Relaxed structures from a DFT study of an O vacancy near the interface of HfO2 on GaAs(110)

They can include metastable forms and reference structures, such as a clean host or a free molecule. Learned potentials proposed many of the starting structures, and made any amorphous part.

A periodic cell (As48Ga48H4Hf39O77, charge -1, net moment 1 μB), relaxed in HSE06:
216
Lattice="11.3358 0 0 0 12.0234 0 -0.0142 0.5917 27.5038" pbc="T T T"
As 7.037 0.119 0.012
Ga 8.173 2.304 0.057
As 6.857 4.398 0.256
As 1.261 0.113 0.368
As 1.313 4.048 0.421
Ga 2.818 2.061 0.461
Ga 8.703 10.377 0.457
Ga 8.505 6.163 0.604
Ga 2.68 10.161 0.592
As 1.306 8.079 0.741
As 7.33 8.319 0.664
Ga 2.634 6.022 0.784
Ga 5.838 0.194 2.216
As 9.782 2.184 2.186
Ga 11.316 0.23 2.432
As 4.28 2.126 2.445
Ga 5.643 4.184 2.406
As 4.302 10.243 2.412
Ga 11.296 4.084 2.46
As 4.294 6.209 2.526
Ga 5.689 8.237 2.523
As 9.927 6.134 2.57
As 9.929 10.242 2.57
Ga 11.237 8.195 2.708
Ga 8.486 2.159 4.299
As 7.046 0.168 4.379
As 7.038 4.144 4.439
Ga 2.828 10.231 4.425
As 1.389 0.206 4.463
Ga 2.88 2.159 4.468
As 1.417 4.148 4.451
Ga 8.443 6.144 4.522
Ga 2.813 6.182 4.503
As 7.069 8.185 4.536
Ga 8.462 10.214 4.529
As 1.419 8.203 4.594
As 9.874 2.17 6.348
Ga 5.634 0.161 6.393
Ga 11.304 0.175 6.488
As 4.213 2.156 6.515
Ga 5.626 4.159 6.467
Ga 11.311 4.163 6.455
As 4.214 6.17 6.517
As 9.876 6.164 6.511
Ga 5.619 8.189 6.514
As 4.196 10.192 6.464
As 9.88 10.191 6.541
Ga 11.287 8.181 6.572
Ga 8.439 2.166 8.344
As 7.028 12.168 8.402
Ga 2.771 2.154 8.518
As 1.373 4.17 8.482
As 7.01 4.161 8.493
Ga 2.784 6.177 8.525
Ga 8.44 6.161 8.516
As 7.021 8.179 8.53
Ga 2.753 10.176 8.473
As 1.339 12.182 8.536
As 1.351 8.161 8.575
Ga 8.465 10.173 8.565
As 9.882 2.173 10.322
Ga 5.53 12.145 10.352
As 4.14 2.145 10.545
Ga 5.541 4.17 10.496
Ga 11.311 4.167 10.501
As 9.849 6.145 10.527
Ga 5.576 8.204 10.527
As 4.085 10.166 10.51
As 4.158 6.185 10.557
Ga 11.292 8.125 10.621
As 9.891 10.134 10.598
Ga 11.262 12.178 10.583
Ga 8.278 2.184 12.13
As 7.125 12.086 12.181
As 6.962 4.196 12.49
Ga 8.374 6.208 12.493
As 6.953 8.191 12.542
Ga 2.584 10.149 12.522
As 1.376 4.144 12.556
Ga 2.782 6.182 12.625
Ga 2.812 2.106 12.662
As 1.258 8.11 12.713
Ga 8.518 10.099 12.655
As 1.249 12.209 12.686
Ga 5.556 12.025 13.94
As 9.705 2.159 14.064
Ga 10.934 4.198 14.255
As 4.014 10.191 14.424
Ga 5.556 4.12 14.528
Ga 5.479 8.218 14.536
As 4.267 2.005 14.63
As 9.722 6.267 14.55
As 4.092 6.119 14.739
Ga 11.024 12.212 14.682
As 9.421 10.465 14.916
H 8.657 2.345 15.124
Ga 0.388 7.797 15.091
O 6.306 11.442 15.617
H 6.417 8.322 15.78
O 0.341 3.794 16.039
O 6.756 4.292 16.146
O 0.2 0.755 16.465
Hf 1.496 5.334 16.493
Hf 4.469 11.784 16.694
Hf 8.249 5.701 16.774
Hf 7.584 11.798 17.088
O 9.04 3.914 17.245
O 8.626 8.078 17.214
O 6.022 1.22 17.283
O 8.665 1.458 17.321
O 3.1 4.48 17.298
Hf 10.245 9.198 17.294
O 2.777 10.63 17.446
Hf 10.603 2.488 17.469
O 3.181 1.037 17.56
Hf 7.072 2.869 17.626
O 6.523 6.502 17.61
Hf 4.706 5.727 17.84
O 3.519 7.29 17.879
O 9.166 10.773 17.895
O 5.383 10.561 18.047
O 0.538 5.637 18.075
Hf 1.303 12.122 18.07
O 1.193 2.402 18.252
O 5.22 3.658 18.336
Hf 3.291 2.804 18.477
Hf 3.637 9.187 18.541
O 0.272 10.319 18.575
O 8.807 6.066 18.687
O 10.796 0.926 19.03
Hf 7.561 7.786 18.967
O 10.633 7.942 18.962
O 7.323 11.922 19.219
O 5.518 8.371 19.432
O 7.359 3.2 19.637
O 10.528 3.557 19.607
Hf 10.631 5.94 19.584
Hf 9.296 11.746 19.746
O 4.97 5.514 19.899
O 2.181 8.895 19.905
O 1.981 0.697 20
O 2.328 3.807 19.982
O 7.863 9.519 19.971
O 4.417 2.07 20.127
Hf 6.09 10.508 20.061
O 3.928 10.511 20.229
Hf 0.217 9.071 20.328
Hf 0.77 2.413 20.435
Hf 5.597 3.596 20.713
O 7.35 6.933 20.784
Hf 8.897 3.462 20.948
O 9.029 1.35 20.983
O 0.729 6.478 20.975
O 10.323 10.587 21.033
Hf 3.57 0.522 21.231
O 9.501 5.371 21.189
Hf 5.345 7.053 21.194
Hf 2.341 5.231 21.498
O 3.38 7.132 21.532
O 5.575 11.942 21.453
O 10.079 8.049 21.677
Hf 3.124 9.228 21.813
O 5.281 9.018 21.895
O 7.277 4.426 22.014
O 0.142 1.354 22.09
O 0.978 3.739 22.059
O 4.171 4.292 22.081
O 1.151 8.961 22.256
O 2.896 1.866 22.543
O 6.019 2.351 22.535
Hf 8.251 6.375 22.533
O 8.075 11.32 22.468
Hf 9.344 9.692 22.722
O 3.126 11.112 22.664
O 9.366 3.057 22.879
Hf 9.627 0.9 22.953
O 5.971 6.64 23.097
Hf 0.237 7.275 23.05
Hf 6.398 12.343 23.238
O 1.787 5.911 23.319
O 7.801 8.452 23.256
O 10.028 6.091 23.603
Hf 0.995 2.442 23.706
Hf 4.261 3.083 23.78
O 10.304 11.174 23.799
Hf 7.593 3.285 23.921
Hf 5.876 8.759 23.874
O 3.595 8.903 23.985
O 7.915 1.291 24.132
O 10.304 8.624 24.181
O 5.691 10.716 24.244
O 4.709 1.044 24.368
O 7.835 5.401 24.423
O 10.786 1.481 24.645
O 4.027 5.158 24.614
Hf 3.567 11.475 24.599
O 1.832 12.476 24.738
O 2.507 3.276 24.756
O 5.904 3.621 24.899
O 0.234 4.263 24.876
Hf 5.825 5.764 25.093
O 0.95 7.303 25.148
Hf 2.083 5.293 25.226
Hf 9.854 5.116 25.352
O 1.012 9.878 25.402
Hf 0.081 11.721 25.426
O 5.745 7.691 25.51
Hf 2.61 8.583 25.689
O 8.806 3.46 25.785
Hf 10.775 8.609 26.078
O 3.485 10.362 26.345
O 3.156 6.781 26.424
O 9.761 6.803 26.561
O 10.033 10.452 26.6
H 3.857 2.611 26.809
H 6.405 8.843 26.979

A periodic cell (As48Ga48H4Hf39O77, charge -2), relaxed in HSE06:
216
Lattice="11.3358 0 0 0 12.0234 0 -0.0142 0.5917 27.5038" pbc="T T T"
As 7.038 0.115 0.013
Ga 8.173 2.303 0.048
As 6.854 4.395 0.252
As 1.257 0.108 0.369
As 1.311 4.044 0.422
Ga 2.814 2.057 0.463
Ga 8.705 10.37 0.452
Ga 8.506 6.155 0.6
Ga 2.675 10.154 0.591
As 1.3 8.073 0.743
As 7.327 8.312 0.662
Ga 2.631 6.018 0.783
Ga 5.837 0.191 2.217
As 9.778 2.182 2.186
Ga 11.312 0.228 2.434
As 4.278 2.124 2.447
Ga 5.643 4.183 2.405
As 4.297 10.241 2.412
Ga 11.295 4.081 2.461
As 4.289 6.208 2.528
Ga 5.687 8.235 2.523
As 9.924 6.132 2.571
As 9.925 10.239 2.571
Ga 11.236 8.193 2.713
Ga 8.483 2.16 4.3
As 7.042 0.168 4.38
As 7.033 4.144 4.441
Ga 2.825 10.23 4.43
As 1.384 0.207 4.465
Ga 2.877 2.159 4.472
As 1.413 4.149 4.454
Ga 8.44 6.144 4.526
Ga 2.81 6.184 4.511
As 7.065 8.185 4.536
Ga 8.46 10.214 4.535
As 1.412 8.203 4.604
As 9.868 2.173 6.348
Ga 5.63 0.162 6.397
Ga 11.299 0.178 6.495
As 4.208 2.159 6.52
Ga 5.622 4.164 6.475
Ga 11.305 4.168 6.461
As 4.208 6.175 6.525
As 9.867 6.168 6.518
Ga 5.617 8.191 6.519
As 4.189 10.194 6.468
Ga 11.282 8.183 6.591
As 9.873 10.193 6.55
Ga 8.433 2.171 8.349
As 7.019 12.173 8.405
Ga 2.758 2.163 8.522
As 1.363 4.181 8.485
As 7.004 4.167 8.499
Ga 2.781 6.187 8.543
Ga 8.437 6.168 8.533
As 7.014 8.185 8.534
Ga 2.743 10.176 8.48
As 1.332 12.187 8.539
As 1.337 8.165 8.599
Ga 8.462 10.177 8.586
As 9.882 2.18 10.317
Ga 5.501 12.156 10.347
As 4.119 2.159 10.55
Ga 5.529 4.182 10.505
Ga 11.306 4.181 10.514
As 9.843 6.158 10.543
Ga 5.557 8.213 10.529
As 4.063 10.173 10.516
As 4.143 6.192 10.579
As 9.885 10.139 10.622
Ga 11.255 12.181 10.594
Ga 11.301 8.129 10.681
Ga 8.272 2.184 12.121
As 7.097 12.101 12.161
As 6.972 4.203 12.479
Ga 8.366 6.234 12.519
As 6.949 8.219 12.526
Ga 2.545 10.126 12.536
As 1.355 4.162 12.574
Ga 2.781 2.117 12.674
Ga 2.758 6.207 12.671
Ga 8.501 10.138 12.685
As 1.232 12.205 12.699
As 1.22 8.104 12.801
Ga 5.532 12.033 13.925
As 9.691 2.176 14.049
Ga 10.871 4.247 14.239
As 4.004 10.194 14.416
Ga 5.566 4.133 14.511
Ga 5.493 8.231 14.526
As 4.261 2.022 14.621
As 9.704 6.314 14.565
Ga 10.984 12.219 14.687
As 4.134 6.128 14.751
As 9.309 10.559 14.955
H 8.622 2.347 15.091
Ga 0.496 7.682 15.289
O 6.273 11.444 15.603
H 6.434 8.363 15.766
O 0.288 3.738 16.012
O 6.73 4.311 16.168
O 0.197 0.754 16.465
Hf 1.479 5.243 16.478
Hf 4.468 11.785 16.684
Hf 8.246 5.713 16.769
Hf 7.604 11.814 17.032
O 9.031 3.926 17.245
O 8.636 8.073 17.208
O 6.029 1.237 17.254
O 8.676 1.479 17.317
O 3.145 4.453 17.28
Hf 10.269 9.179 17.252
O 2.773 10.631 17.446
Hf 10.599 2.497 17.462
O 3.183 1.04 17.552
Hf 7.082 2.875 17.624
O 6.532 6.526 17.617
Hf 4.717 5.724 17.8
O 9.188 10.804 17.843
O 3.562 7.298 17.904
O 5.372 10.567 18.045
O 0.527 5.563 18.073
Hf 1.3 12.124 18.059
O 1.202 2.409 18.244
O 5.24 3.659 18.379
Hf 3.303 2.8 18.476
Hf 3.648 9.199 18.54
O 0.262 10.333 18.592
O 8.815 6.074 18.689
O 10.663 7.932 18.95
O 10.814 0.928 19.033
Hf 7.584 7.798 18.958
O 7.336 11.925 19.19
O 5.545 8.398 19.443
O 7.373 3.186 19.639
O 10.528 3.54 19.606
Hf 10.641 5.937 19.57
Hf 9.313 11.721 19.701
O 4.975 5.525 19.896
O 2.188 8.903 19.906
O 1.996 0.701 19.994
O 2.338 3.804 19.979
O 7.894 9.542 19.962
Hf 6.11 10.525 20.041
O 4.428 2.065 20.133
O 3.938 10.518 20.232
Hf 0.22 9.076 20.312
Hf 0.777 2.407 20.421
Hf 5.602 3.612 20.683
O 7.364 6.944 20.781
Hf 8.908 3.442 20.939
O 9.034 1.326 20.975
O 0.739 6.466 20.974
O 10.322 10.586 21.034
Hf 3.582 0.516 21.224
O 9.509 5.356 21.18
Hf 5.356 7.065 21.174
Hf 2.356 5.228 21.489
O 3.39 7.133 21.533
O 5.592 11.942 21.452
O 10.081 8.038 21.667
Hf 3.128 9.227 21.809
O 5.278 9.02 21.905
O 7.283 4.42 22.003
O 0.151 1.347 22.083
O 0.992 3.731 22.055
O 4.179 4.28 22.078
O 1.153 8.958 22.252
O 2.905 1.855 22.548
O 6.033 2.344 22.548
Hf 8.262 6.362 22.515
O 8.074 11.304 22.492
Hf 9.349 9.684 22.713
O 3.133 11.11 22.664
Hf 9.632 0.887 22.936
O 9.37 3.044 22.874
Hf 0.244 7.268 23.034
O 5.976 6.636 23.086
Hf 6.406 12.336 23.241
O 1.795 5.906 23.315
O 7.808 8.443 23.256
O 10.036 6.084 23.596
Hf 1.006 2.432 23.694
Hf 4.269 3.074 23.772
O 10.318 11.165 23.79
Hf 7.589 3.274 23.902
Hf 5.888 8.755 23.867
O 3.594 8.907 23.991
O 7.926 1.284 24.132
O 10.308 8.616 24.173
O 5.694 10.709 24.253
O 4.714 1.036 24.374
O 7.844 5.388 24.41
O 10.795 1.475 24.636
O 4.031 5.155 24.609
Hf 3.577 11.462 24.597
O 1.839 12.462 24.742
O 2.514 3.27 24.753
O 5.91 3.619 24.899
O 0.24 4.258 24.873
Hf 5.833 5.76 25.069
O 0.952 7.296 25.145
Hf 2.087 5.286 25.217
Hf 9.857 5.108 25.342
O 1.012 9.869 25.407
Hf 0.084 11.718 25.417
O 5.748 7.683 25.504
Hf 2.61 8.577 25.686
O 8.812 3.455 25.789
Hf 10.775 8.601 26.067
O 3.154 6.775 26.426
O 3.483 10.354 26.351
O 9.76 6.794 26.556
O 10.029 10.444 26.595
H 3.854 2.606 26.813
H 6.403 8.831 26.977

A periodic cell (As48Ga48H4Hf39O77, charge -1, net moment 1 μB), relaxed in HSE06:
216
Lattice="11.3358 0 0 0 12.0234 0 -0.0142 0.5917 27.5038" pbc="T T T"
Ga 8.215 2.288 0.081
As 1.224 0.12 0.297
As 6.899 4.381 0.287
Ga 2.81 2.059 0.437
As 1.304 4.053 0.437
Ga 8.684 10.386 0.461
Ga 8.507 6.173 0.631
Ga 2.631 10.165 0.568
As 1.25 8.098 0.707
As 7.326 8.322 0.657
Ga 2.597 6.052 0.787
Ga 5.833 0.19 2.197
As 9.8 2.18 2.194
Ga 0 0.23 2.402
As 4.28 2.119 2.42
Ga 5.646 4.174 2.41
As 4.293 10.242 2.365
Ga 11.302 4.083 2.477
As 4.298 6.208 2.496
Ga 5.686 8.238 2.512
As 9.941 6.136 2.577
As 9.936 10.251 2.552
Ga 11.235 8.203 2.705
Ga 8.502 2.15 4.307
As 1.416 0.199 4.427
As 7.06 0.162 4.356
As 1.447 4.142 4.441
As 7.058 4.138 4.427
Ga 2.859 10.229 4.403
Ga 2.904 2.149 4.457
Ga 8.459 6.141 4.524
Ga 2.842 6.175 4.491
As 7.086 8.184 4.513
Ga 8.48 10.212 4.514
As 1.453 8.2 4.557
As 9.915 2.159 6.343
Ga 5.672 0.154 6.387
Ga 0.015 4.154 6.449
As 4.239 10.185 6.434
Ga 0.008 0.163 6.459
As 4.251 2.148 6.493
Ga 5.665 4.149 6.462
As 4.256 6.16 6.496
As 9.919 6.157 6.493
Ga 0.002 8.17 6.54
Ga 5.658 8.179 6.506
As 9.924 10.177 6.502
Ga 8.501 2.152 8.36
As 7.097 12.155 8.379
Ga 2.823 2.137 8.501
As 7.078 4.147 8.465
As 1.425 4.157 8.463
Ga 2.845 6.16 8.516
Ga 8.501 6.152 8.507
As 1.417 8.147 8.528
As 7.079 8.165 8.508
Ga 2.817 10.166 8.452
Ga 8.525 10.154 8.531
As 1.392 12.167 8.495
As 9.945 2.16 10.347
Ga 5.645 12.133 10.356
As 4.23 2.124 10.504
Ga 5.628 4.143 10.469
Ga 0.03 4.162 10.48
As 9.907 6.141 10.515
As 4.248 6.154 10.531
Ga 5.652 8.182 10.516
As 9.957 10.111 10.543
As 4.188 10.158 10.467
Ga 11.322 12.156 10.54
Ga 0.042 8.111 10.576
Ga 8.396 2.19 12.214
As 7.246 12.076 12.213
As 1.468 4.122 12.492
As 7.02 4.162 12.479
Ga 8.422 6.176 12.486
As 7.017 8.175 12.544
Ga 2.68 10.116 12.453
Ga 2.889 2.09 12.595
Ga 2.913 6.137 12.628
As 1.391 8.058 12.62
Ga 8.619 10.053 12.623
As 1.367 12.186 12.592
Ga 5.632 12.018 13.933
As 9.868 2.135 14.176
Ga 11.176 4.298 14.291
As 4.075 10.17 14.384
As 9.758 6.228 14.531
Ga 5.541 8.185 14.548
As 4.315 1.983 14.57
Ga 5.681 4.062 14.568
As 10.089 9.96 14.649
Ga 11.171 12.123 14.58
As 4.215 6.07 14.745
Ga 0.379 7.898 14.956
H 8.829 2.112 15.274
O 6.384 11.6 15.621
H 6.43 8.39 15.818
O 7.038 3.995 15.997
O 0.623 4.124 16.027
O 0.304 0.853 16.364
Hf 4.303 11.848 16.597
Hf 8.333 5.483 16.735
Hf 1.671 5.964 16.74
Hf 10.952 2.719 17.104
O 8.556 7.904 17.185
O 9.185 3.746 17.287
Hf 10.036 9.127 17.299
O 6.515 6.205 17.425
Hf 7.114 11.564 17.425
O 3.099 1.135 17.499
O 5.756 1.153 17.484
O 2.996 4.718 17.544
O 2.652 10.706 17.471
O 3.115 7.329 17.649
O 8.366 1.179 17.715
Hf 6.992 2.732 17.662
O 5.265 10.453 17.786
O 8.9 10.662 17.781
O 5.182 3.748 17.954
Hf 4.649 5.863 18.023
O 0.37 5.781 18.11
Hf 1.278 12.239 18.059
O 1.277 2.605 18.205
Hf 3.369 2.911 18.438
Hf 3.605 9.228 18.464
O 8.755 5.95 18.707
O 11.295 10.658 18.688
O 10.851 1.25 18.901
Hf 7.362 7.509 18.886
O 10.619 8.084 19.017
O 5.205 7.685 19.179
Hf 9.383 11.988 19.381
O 7.257 11.785 19.534
O 7.208 3.249 19.675
Hf 10.569 6.048 19.683
O 10.578 3.805 19.812
O 2.063 9.139 19.84
O 7.527 9.22 19.795
O 1.945 0.746 19.963
O 4.877 5.226 20.014
O 4.416 2.112 20.115
O 2.358 3.787 20.062
O 4.174 10.299 20.192
Hf 0.073 9.336 20.348
Hf 0.732 2.541 20.362
Hf 6.257 10.487 20.633
O 7.196 6.811 20.811
O 9.022 1.407 20.864
Hf 8.85 3.533 20.886
Hf 5.581 3.481 20.992
O 10.009 10.784 21.019
O 0.662 6.39 21.108
O 9.358 5.459 21.246
Hf 3.455 0.622 21.276
Hf 5.229 6.826 21.253
O 3.257 7.114 21.42
Hf 2.299 5.186 21.573
O 10.061 8.169 21.619
O 5.361 12.081 21.647
Hf 3.081 9.193 21.716
O 5.253 8.833 21.887
O 0.212 1.351 22.016
O 0.963 3.74 22.128
O 7.235 4.349 22.12
O 1.095 8.998 22.202
O 4.144 4.301 22.283
O 7.474 10.848 22.345
O 2.91 1.895 22.634
Hf 8.126 6.32 22.602
O 3.018 11.081 22.565
Hf 9.715 0.942 22.749
O 5.94 2.321 22.72
Hf 9.175 9.658 22.691
O 9.351 3.042 22.806
Hf 0.196 7.302 23.028
O 5.867 6.527 23.178
O 7.729 8.314 23.307
O 1.817 5.973 23.395
Hf 6.259 12.282 23.398
O 9.971 6.138 23.618
Hf 0.981 2.438 23.713
O 10.042 11.198 23.736
Hf 5.788 8.677 23.903
O 3.507 8.874 23.946
O 7.949 1.152 23.955
Hf 4.24 3.056 23.989
Hf 7.626 3.186 23.971
O 10.219 8.662 24.146
O 5.527 10.622 24.323
O 4.599 0.966 24.503
O 10.726 1.478 24.536
O 7.816 5.342 24.477
Hf 3.417 11.394 24.554
O 1.718 12.456 24.672
O 2.425 3.251 24.843
O 4.02 5.049 24.835
O 0.186 4.28 24.874
O 5.957 3.554 25
Hf 5.832 5.695 25.196
O 0.842 7.327 25.152
Hf 2.027 5.279 25.273
O 0.925 9.909 25.326
Hf 9.817 5.131 25.355
Hf 11.282 11.711 25.356
O 5.7 7.637 25.55
Hf 2.508 8.57 25.656
O 8.83 3.399 25.771
Hf 10.693 8.613 26.04
O 3.384 10.335 26.311
O 3.073 6.808 26.414
O 9.717 6.815 26.56
O 9.974 10.477 26.564
H 3.872 2.623 26.798
H 6.41 8.837 26.967
As 7.028 0.721 27.497
